Simulation summary

Q: What does r2SCAN give for the Pt-Ag-Au compound PtAg3Au4 (Immm)?
A: The nearest-neighbour bond length d(Pt–Au) is 2.75 Å, the nearest-neighbour bond length d(Ag–Au) is 2.82 Å, the minimum Au–Au interatomic distance is 2.83 Å and the nearest-neighbour bond length d(Pt–Ag) is 2.83 Å.

Q: What does r2SCAN give for the Fe-Rh-Al compound FeRh4Al3 (P4/mmm)?
A: The nearest-neighbour bond length d(Fe–Rh) is 2.58 Å and the nearest-neighbour bond length d(Rh–Al) is 2.58 Å.

Task: estimate the r²SCAN+U result for CaV2(HPO4)(PO4)2 (P2_1/c).
Answer: nearest-neighbour bond length d(H–O) 1.01 Å, nearest-neighbour bond length d(P–O) 1.49 Å, nearest-neighbour bond length d(V–O) 1.94 Å and nearest-neighbour bond length d(Ca–O) 2.36 Å

Task: estimate the r²SCAN+rVV10 result for the Sr-Bi compound SrBi3 (Immm).
Answer: minimum Bi–Bi interatomic distance 3.34 Å and nearest-neighbour bond length d(Sr–Bi) 3.43 Å

Q: What does r²SCAN+rVV10 give for Sr3Y3ScTe8 (R-3m)?
A: The nearest-neighbour bond length d(Sc–Te) is 3.02 Å, the nearest-neighbour bond length d(Y–Te) is 3.08 Å and the nearest-neighbour bond length d(Sr–Te) is 3.25 Å.

Q: What does r2SCAN give for Rh3SnB (R-3m)?
A: The nearest-neighbour bond length d(Rh–B) is 2.13 Å and the nearest-neighbour bond length d(Rh–Sn) is 2.75 Å.

Task: estimate the r2SCAN result for the V-Ru-Ir compound V2RuIr (Cmcm).
Answer: minimum V–V interatomic distance 2.48 Å, nearest-neighbour bond length d(V–Ir) 2.61 Å and nearest-neighbour bond length d(V–Ru) 2.62 Å

Q: What does r²SCAN+rVV10 give for BaAgSn2Se6 (C2/c)?
A: The nearest-neighbour bond length d(Sn–Se) is 2.53 Å, the nearest-neighbour bond length d(Ag–Se) is 2.54 Å and the nearest-neighbour bond length d(Ba–Se) is 3.38 Å.

Task: estimate the r2SCAN result for Y3InO (Pm-3m).
Answer: nearest-neighbour bond length d(Y–O) 2.39 Å and nearest-neighbour bond length d(Y–In) 3.37 Å

Q: What does r2SCAN give for the V-Co-Ru-Pt compound VCoRuPt (Pmmm)?
A: The nearest-neighbour bond length d(Co–Pt) is 2.63 Å and the nearest-neighbour bond length d(V–Ru) is 2.63 Å.

Task: estimate the r²SCAN+rVV10 result for the rubidium silver neptunium bromide Rb3Ag2NpBr9 (P-3m1).
Answer: nearest-neighbour bond length d(Ag–Br) 2.70 Å, nearest-neighbour bond length d(Np–Br) 2.76 Å and nearest-neighbour bond length d(Rb–Br) 3.49 Å

Task: estimate the r2SCAN result for the Mg-In-Ga compound MgIn8Ga6 (R-3).
Answer: nearest-neighbour bond length d(In–Ga) 2.79 Å and nearest-neighbour bond length d(Mg–Ga) 2.96 Å

Task: estimate the r2SCAN result for the barium nickel silicide BaNi5Si2 (Immm).
Answer: nearest-neighbour bond length d(Ni–Si) 2.24 Å and nearest-neighbour bond length d(Ba–Ni) 3.24 Å

Q: What does r2SCAN give for the Sc-Co-Ga compound ScCoGa (C2/m)?
A: The minimum Co–Co interatomic distance is 2.21 Å, the nearest-neighbour bond length d(Co–Ga) is 2.43 Å and the nearest-neighbour bond length d(Sc–Co) is 2.78 Å.

Task: estimate the r2SCAN result for GdTiSbO6 (P312).
Answer: nearest-neighbour bond length d(Ti–O) 1.97 Å, nearest-neighbour bond length d(Sb–O) 1.98 Å and nearest-neighbour bond length d(Gd–O) 2.35 Å

Q: What does r2SCAN give for the platinum oxide Pt2O3 (Cmmm)?
A: The nearest-neighbour bond length d(Pt–O) is 1.97 Å.

Task: estimate the r²SCAN+rVV10 result for FrCuCm2S4 (Cmcm).
Answer: nearest-neighbour bond length d(Cu–S) 2.34 Å, shortest Cm–S bond length 2.74 Å and nearest-neighbour bond length d(Fr–S) 3.40 Å

Task: estimate the r2SCAN result for the rubidium silver fluoride Rb6AgF12 (R-3).
Answer: minimum F–F interatomic distance 1.97 Å, nearest-neighbour bond length d(Ag–F) 2.09 Å and nearest-neighbour bond length d(Rb–F) 2.76 Å

Q: What does r2SCAN give for the silver iron tin selenide Ag2FeSn3Se8 (R-3m)?
A: The nearest-neighbour bond length d(Ag–Se) is 2.58 Å, the nearest-neighbour bond length d(Fe–Se) is 2.62 Å and the nearest-neighbour bond length d(Sn–Se) is 2.72 Å.

Task: estimate the r2SCAN result for the tantalum vanadium tungsten silicide TaV2W2Si10 (I4/mmm).
Answer: minimum Si–Si interatomic distance 2.48 Å, nearest-neighbour bond length d(V–Si) 2.54 Å, nearest-neighbour bond length d(W–Si) 2.60 Å and nearest-neighbour bond length d(Ta–Si) 2.67 Å

Q: What does r2SCAN give for the Sr-Pd-Au-Ga compound Sr2PdAu3Ga4 (P-4m2)?
A: The nearest-neighbour bond length d(Au–Ga) is 2.56 Å, the nearest-neighbour bond length d(Pd–Ga) is 2.56 Å and the nearest-neighbour bond length d(Sr–Au) is 3.41 Å.

Q: What does r2SCAN give for the Pd-Sn compound Pd3Sn (Pmmn)?
A: The nearest-neighbour bond length d(Pd–Sn) is 2.79 Å and the minimum Pd–Pd interatomic distance is 2.80 Å.

Task: estimate the r2SCAN result for the magnesium ruthenium oxide MgRuO4 (P2_1/c).
Answer: nearest-neighbour bond length d(Ru–O) 1.83 Å and nearest-neighbour bond length d(Mg–O) 2.04 Å

Q: What does r2SCAN give for the Zr-Ir-Zn compound Zr4IrZn (I422)?
A: The nearest-neighbour bond length d(Ir–Zn) is 2.67 Å and the nearest-neighbour bond length d(Zr–Ir) is 2.84 Å.

Task: estimate the r²SCAN+U result for NiTi(PO4)2 (P21/m).
Answer: nearest-neighbour bond length d(P–O) 1.49 Å, nearest-neighbour bond length d(Ti–O) 1.88 Å and nearest-neighbour bond length d(Ni–O) 1.95 Å

Q: What does r2SCAN give for the Li-Mg-Sn compound Li6MgSn2 (Pnnm)?
A: The minimum Li–Li interatomic distance is 2.66 Å, the nearest-neighbour bond length d(Li–Mg) is 2.74 Å and the nearest-neighbour bond length d(Li–Sn) is 2.79 Å.

Task: estimate the r2SCAN result for LaIrPt (P-6m2).
Answer: nearest-neighbour bond length d(Ir–Pt) 2.52 Å and nearest-neighbour bond length d(La–Ir) 3.25 Å

Task: estimate the r²SCAN+U result for FeSiO3 (Pbca).
Answer: nearest-neighbour bond length d(Si–O) 1.60 Å and nearest-neighbour bond length d(Fe–O) 1.99 Å

Task: estimate the r2SCAN result for HfPdAg (I4mm).
Answer: nearest-neighbour bond length d(Hf–Pd) 2.79 Å and nearest-neighbour bond length d(Hf–Ag) 2.84 Å

Q: What does r2SCAN give for ordered TiGa0.5Al0.5 (P4/mmm)?
A: The nearest-neighbour bond length d(Ti–Ga) is 2.79 Å and the minimum Al–Al interatomic distance is 2.80 Å.

Task: estimate the r2SCAN result for the Y-Ir-In compound YIr4In (F-43m).
Answer: minimum Ir–Ir interatomic distance 2.63 Å, nearest-neighbour bond length d(Ir–In) 3.10 Å and nearest-neighbour bond length d(Y–Ir) 3.10 Å

Q: What does r²SCAN+U give for the silver chromium fluoride Ag7CrF12 (R-3)?
A: The nearest-neighbour bond length d(Cr–F) is 1.91 Å and the nearest-neighbour bond length d(Ag–F) is 2.14 Å.